[revTPSS] In4GaAs5 [R3m] (remark: doubtful: it includes the strain energy of another functional's geometry): formation energy = -0.2 eV/atom
[HSE06+D3(BJ)] BiSbSe2Te [P2_1/m, #11]: formation energy = -0.3 eV/atom
[GGA-PBEsol] Pb2Zn2Se3Te [R3m, #160]: formation energy = -0.4 eV/atom
[PET-OMat-S (machine-learned potential)] BaSrSi4 [Immm, #71]: formation energy = -0.3 eV/atom
[r2SCAN+D3(BJ)] TePBr [P3m1]: formation energy = -0.1 eV/atom
[optB88-vdW] Nb2AuC [R-3m, #166]: formation energy = -0.5 eV/atom
[LDA] TaTiC2 [Pmmn, #59]: formation energy = -0.9 eV/atom
[LDA] Cd2GeO4 [C2/m, #12]: formation energy = -1.5 eV/atom
[HSE06] NbAl3 [Pm-3m] (remark: doubtful: it includes the strain energy of another functional's geometry): formation energy = -0.3 eV/atom [measured: NbAl3 (I4/mmm): formation enthalpy -28.4 kcal/mol (298 K)]
[r²SCAN] BeCd2Se3 [P3m1, #156]: formation energy = -0.7 eV/atom
[PET-OMAD-S (machine-learned potential)] ZrTaHf2 [Fm-3m, #225]: formation energy = 0.1 eV/atom
[r²SCAN] AgScSe2 [R-3m, #166]: formation energy = -1.3 eV/atom
[r2SCAN+rVV10] Ti2PdRhZn2In2 [P-4m2, #115]: formation energy = -0.4 eV/atom
[optPBE-vdW] RuPt2Au [P4/mmm, #123]: formation energy = 0.0 eV/atom
[LDA] Al4ZrTiO10 [Amm2, #38] (remark: doubtful: it includes the strain energy of another functional's geometry): formation energy = -3.5 eV/atom
[HSE06] Heusler MgNi2In: formation energy = -0.2 eV/atom
[r²SCAN] BaAgBr3 [C2/m]: formation energy = -1.8 eV/atom
[HSE06] Lu3AuO6 [P-1]: formation energy = -2.8 eV/atom
[r2SCAN+SOC] Ba4LiZn [P4/mmm]: formation energy = -0.1 eV/atom
[r2SCAN+D3(BJ)] Nb5Pd [Cmmm, #65]: formation energy = -0.1 eV/atom
[TPSS] Hg3PbS4 [P-43m]: formation energy = -0.1 eV/atom
[LDA] MgAl2SeSTe2 [P1, #1] (remark: doubtful: it includes the strain energy of another functional's geometry): formation energy = -0.8 eV/atom
[AM05] Na3TaS2Se2 [Fmm2, #42] (remark: doubtful: it includes the strain energy of another functional's geometry): formation energy = -1.0 eV/atom
[GGA-PBEsol] SnGe2Si5 [I-42m, #121]: formation energy = 0.1 eV/atom
[HSE06] TaTi2W2Mo [Amm2, #38]: formation energy = 0.0 eV/atom
[r²SCAN] CsPbCl3 [Cmcm]: formation energy = -1.8 eV/atom
[GGA-PBEsol] Sc4GeSe2O [P2/m, #10]: formation energy = -1.7 eV/atom
[r²SCAN] LaIr3Pt2 [P6/mmm, #191]: formation energy = -0.6 eV/atom
[HSE06] sanmartinite (ZnWO4): formation energy = -2.0 eV/atom [measured: formation enthalpy -293 kcal/mol, or -2.12 eV/atom (298 K)]
[BEEF-vdW] LuInSe2 [Cm, #8]: formation energy = -1.3 eV/atom
[r²SCAN] Ag2HfCl6 [R-3]: formation energy = -1.5 eV/atom
[GGA-PBEsol] YLu3C2F4 [Cm, #8]: formation energy = -2.4 eV/atom